{"compound": "the reaction SiBrCl3* → SiBrCl2* + Cl* on Si-terminated Mo5Si3(110)", "method": "optB88-vdW//rev-vdW-DF2", "remark": "not checked against measurements", "reaction energy (each species adsorbed separately) [eV]": -1.57}
{"compound": "gas-phase reaction AlH(N(CH3)2)2 → Al(N(CH3)2)2 + H", "method": "a collision-limit estimate on CCSD(T)//PBE0-D3(BJ) with Lindemann falloff", "remark": "not checked against measurements", "log10 of an upper bound on the rate constant in s⁻¹ (300 °C, in 100 Pa of N2)": -16.5}
{"compound": "the reaction cyclo[CCH(O)CHCHCHCH]* → cyclo[CCCH(O)CHCHCH]* + H* on Ru(10-11)", "method": "non-spin-polarized r2SCAN+rVV10//rev-vdW-DF2", "remark": "the same calculation in rev-vdW-DF2 missed its lab check; these minima needn't be the lowest", "forward barrier from the local minimum just before the transition state [eV]": 0.504, "reverse barrier from the local minimum just after the transition state [eV]": 0.492}
{"compound": "three-pulse thermal ALD process for Mo3Si with Mo(PF3)6 first, Si2Cl6 second and H2 third on Si-terminated Mo3Si(110)", "system": "doses: 10 Pa for 2 s then 100 Pa for 10 s then 100 Pa for 10 s, with 5 s purges", "method": "a mean-field microkinetic model on rev-vdW-DF2 (worse than guessing on published processes)", "remark": "this model missed its lab check; no growth of Mo3Si; that may be false, as this functional puts deposition too far uphill", "net Mo growth per cycle (100 °C) [atoms/nm²]": 0.00, "net Si growth per cycle (100 °C) [atoms/nm²]": 0.00, "net Mo growth per cycle (200 °C) [atoms/nm²]": 0.00, "net Si growth per cycle (200 °C) [atoms/nm²]": 0.00, "net Mo growth per cycle (300 °C) [atoms/nm²]": 0.00, "net Si growth per cycle (300 °C) [atoms/nm²]": 0.00}
{"compound": "SiH2OC(CH3)(CHC(CH3)(O)) adsorbed on Ni/Si-terminated NiSi(010) (axes b < a < c)", "method": "RPBE//rev-vdW-DF2", "remark": "the same calculation in rev-vdW-DF2 missed its lab check; some starts fell apart, so it may be short-lived", "formation energy (against CH4(g), H2O(g), SiH4(g) and H2(g)) [eV]": 4.83}
{"compound": "S substituting for Ti at the coincidence interface of C54 TiSi2(001) with Ta-terminated WC-type TaN(0001)", "system": "one solute atom per 1.38 nm², matched at 7:19 surface cells, rotated by 4.2°, TaN strained by -1.2% and -1.8%, with a the shortest axis and c the longest", "method": "RPBE", "remark": "the same calculation in r2SCAN missed its lab check; an idealized interface, with no sites tried inside the TaN; the conductor would break within itself first", "Rice-Wang change in the work of separation per solute atom (negative if embrittling) (solute on the TiSi2 fracture surface) [eV]": -2.28}
{"compound": "t-HfO2:Ca (P42/nmc) with 3.12% Ca on the cation sublattice and 1.56% charge-compensating V_O on the O sublattice", "system": "clamped to the polar phase's (001) plane at 0% biaxial strain, in its own lowest orientation, one quasi-random Hf31CaO63 cell", "method": "r2SCAN+rVV10", "remark": "this method missed its lab check; linear only in small fields; functionals disagree widely", "mean static permittivity (at fixed strain)": 138.9, "static permittivity normal to the film (at fixed strain, with its fourfold axis in the film's plane)": 233.4, "lowest principal static permittivity (at fixed strain)": 18.9, "middle principal static permittivity (at fixed strain)": 76.0, "highest principal static permittivity (at fixed strain)": 321.9}
{"compound": "beta-gallium(III) oxide", "system": "V_Ga-H_i pair, charge -1, spin 1/2, on the Ga site with 4 O at a mean 1.84 Å, about Cs symmetry, nucleus: Ga with 6 O at 1.92 to 2.09 Å, 1.98 Å from the atom with the most spin, mean of 2 alike", "method": "HSE", "quadrupole coupling eQVzz/h of ⁶⁹Ga [MHz]": 11.5, "field-gradient asymmetry η": 0.16, "net spin on the atom (in its Voronoi cell) [electrons]": -0.007, "net s spin on the atom (in its PAW sphere) [electrons]": -0.005, "net p spin on the atom (in its PAW sphere) [electrons]": -0.008, "net d spin on the atom (in its PAW sphere) [electrons]": 0.001}
{"compound": "NiAl", "space_group": "Pm-3m", "system": "free-standing 1.21 nm thick (110) film, 6 atomic layers, with 8.6 Cl atoms/nm² adsorbed in an ordered layer on the top face", "method": "PBEsol on rescaled r2SCAN geometries", "density of states at the Fermi level (per atom of the conductor) [states/(eV atom)]": 0.466}
{"compound": "the gas-phase ion-pair formation e⁻ + CH2FBr → CH2F⁺ + Br⁻ + e⁻", "method": "CCSD(T)//ωB97X-D3(BJ)", "remark": "not checked against measurements", "thermochemical threshold energy at 0 K [eV]": 8.63}
{"compound": "amorphous InGaZnO4 of low density (5.53 g/cm³)", "system": "H on metal at an O vacancy holding two H (charge 0)", "method": "LAK on r2SCAN geometries", "remark": "such values missed their lab check, which had only other elements; a learned potential made the glass; some sites aren't minima in HSE06; some sites include a lasting rearrangement of the glass", "size of the quadrupole coupling C_Q of ²H (mean over the 3 sites where it's bonded to 1 In and 1 Ga) [MHz]": 0.072, "size of the quadrupole coupling C_Q of ²H (mean over the 4 sites where it's bonded to 1 In and 1 Zn) [MHz]": 0.069}
{"compound": "amorphous In-Ga-Zn oxide (In:Ga:Zn = 1:3:6)", "system": "O atom (bonded to 1 In, 1 Ga and 2 Zn; 2.72 Å from the defect) at an O vacancy (charge 0; the missing O was bonded to 1 In, 1 Ga and 2 Zn; nearest metals Ga at 1.7 Å, Zn at 1.7 Å, Zn at 1.9 Å, In at 2.8 Å and Ga at 3.5 Å)", "method": "r²SCAN", "remark": "not checked against measurements; a learned potential made the glass; with the core hole its sign may differ", "initial-state O 1s binding-energy shift (relative to its element's mean in the defect-free film) [eV]": 0.18, "initial-state O 1s binding-energy shift (relative to the same atom without the defect) [eV]": 0.18}
{"compound": "Σ21 (4-21)[11-2] symmetric tilt grain boundary in bcc Mo", "method": "r²SCAN", "shortest Mo-Mo distance [Å]": 2.42}
{"compound": "intermetallic Ru2Al3", "space_group": "I4/mmm", "system": "Co_Al, the 2a Al site", "method": "r2SCAN + defect scattering theory", "remark": "not checked against measurements; it's magnetic in only some functionals", "residual resistivity in the dilute limit (averaged over directions) [μΩ cm per at.%]": 37.5, "residual resistivity in the dilute limit (along a) [μΩ cm per at.%]": 30.1, "residual resistivity in the dilute limit (along c) [μΩ cm per at.%]": 52.2}
{"compound": "a-HfO2 (6.7 OH/nm²)", "system": "reaction O-H* + SiMe3(NEt2) → O-SiMe3* + HNEt2 (SiMe3(NEt2) = (diethylamino)trimethylsilane), 1.19 nm² cell", "method": "r2SCAN+rVV10", "remark": "one patch of a glass that a learned potential made; the saddle covers only part of the step", "H-N distance at the transition state (a bond that the reaction forms) [Å]": 1.03, "Si-O distance at the transition state (a bond that the reaction forms) [Å]": 2.19, "O-H distance at the transition state (a bond that the reaction breaks) [Å]": 2.21, "Si-N distance at the transition state (a bond that the reaction breaks) [Å]": 1.95, "lower bound on the transition state's imaginary frequency [cm-1]": 76, "zero-point correction to the transition-state energy (relative to the separated reactants) [eV]": 0.17}
{"compound": "aqueous half-reaction [Ru(OH)4(H2O)2] + H⁺ + e⁻ ⇌ [Ru(OH)3(H2O)3]", "method": "ωB97M-V/C-PCM//B3LYP-D4 with no outer waters", "remark": "the same calculation in ωB97M-V/SMD missed its lab check", "standard reduction potential vs SHE [V]": 0.68}
{"compound": "fluorite calcium fluoride", "system": "In_Ca", "method": "DD-RSH-CAM", "remark": "a charge may not be stable; the host's gap may be too wide; this method missed its lab check", "transition level above valence band (-3/-4) [eV]": 12.36, "transition level below conduction band (-3/-4) [eV]": 0.98}
{"compound": "H interstitial in an amorphous Ga-Zn mixed oxide (Ga:Zn = 5:1 by moles of metal)", "system": "mean over sites", "method": "DD-PBE0 + transition-state theory with r2SCAN prefactors", "remark": "a learned potential made the glass; not checked against measurements", "log10 of the lowest-barrier hop's rate per second (charge -1, H moves among the metals, at 100 °C)": 2.2, "log10 of the lowest-barrier hop's rate per second (charge -1, H moves among the metals, at 250 °C)": 5.3, "log10 of the lowest-barrier hop's rate per second (charge -1, H moves among the metals, at 400 °C)": 7.1}
{"compound": "Gd-doped layered hexagonal AlN (4.17% of cation sites, layers held flat)", "system": "stress-free, one quasi-random Al46Gd2N48 cell", "method": "HSE06 on r2SCAN+rVV10 geometries", "remark": "this method missed its lab check; 4f levels left out", "calculated band gap (counting any defect levels) [eV]": 4.37}
{"compound": "the reaction Rh(PF3)2* → Rh(PF3)* + PF3* on Si-terminated MnP-type RhSi(011) (axes b < a < c)", "method": "harmonic transition-state theory on r2SCAN+rVV10//rev-vdW-DF2", "remark": "the same calculation in rev-vdW-DF2 missed its lab check on barriers", "log10 of the forward rate constant in s⁻¹ (200 °C)": -3.5, "log10 of the forward rate constant in s⁻¹ (300 °C)": -0.7, "log10 of the forward rate constant in s⁻¹ (400 °C)": 1.3, "log10 of the backward rate constant in s⁻¹ (300 °C, per site at unit coverages)": 5.2}
{"compound": "amorphous In-Ga-Zn oxide (In:Ga:Zn = 5:1:6)", "system": "O atom (bonded to 1 In, 1 Ga and 2 Zn; 2.74 Å from the defect) at an O vacancy (charge 0; the missing O was bonded to 2 In and 2 Zn; nearest metals Zn at 1.7 Å, In at 1.8 Å, In at 2.0 Å, Zn at 2.4 Å and Zn at 3.1 Å)", "method": "LAK on r2SCAN geometries", "remark": "such values missed their lab check; a learned potential made the glass", "quadrupole coupling C_Q of ¹⁷O [MHz]": 2.50}
{"compound": "an isolated pair of neutral Cr and Xe atoms", "system": "lowest electronic state found, relative to the separate atoms", "method": "scalar-relativistic LDA", "remark": "not checked against measurements", "interaction energy (0.3 Å apart) [eV]": 8133.0, "interaction energy (0.35 Å apart) [eV]": 5499.5, "interaction energy (0.4 Å apart) [eV]": 3870.8, "interaction energy (0.45 Å apart) [eV]": 2799.2, "interaction energy (0.5 Å apart) [eV]": 2031.8, "interaction energy (0.6 Å apart) [eV]": 1100.0}
{"compound": "SiH3(NMe2) adsorbed on fluorinated bixbyite Y2O3(111), with 3.1 bridging F per nm²", "system": "coverage 0.52 per nm², intact", "method": "r2SCAN+rVV10", "shortest bond from adsorbate N to surface Y [Å]": 2.64, "shortest bond from adsorbate H to surface Y [Å]": 2.26, "shortest bond from adsorbate Si to surface O [Å]": 1.70, "largest change in Si-H bond length on adsorption [Å]": 0.112, "largest change in Si-N bond length on adsorption [Å]": 0.097, "largest change in C-N bond length on adsorption [Å]": 0.021}
{"compound": "α-cristobalite SiO2(101) surface with 4.9 single silanol groups per nm²", "system": "Cl atom (in Cl3HfMgO; bonded to Hf; accepting an H bond from O; one of 2 alike) of the adsorbed product of the step Mg-O-H* + HfCl4 → Mg-O-HfCl3* + HCl (earlier: MgCp2 binds at O-H and loses Cp as CpH, then H2O replaces the grafted group's Cp with OH, releasing CpH), coverage 0.61 per nm²", "method": "r2SCAN on r2SCAN+rVV10 geometries", "remark": "the product may have lower forms", "Bader charge of Cl (ground state) [e]": -0.65, "Bader charge of Cl (with the core hole, counting its charge) [e]": 0.09, "adsorbate's gain of Bader electrons with the core hole (which overstates the charge transfer)": 0.05}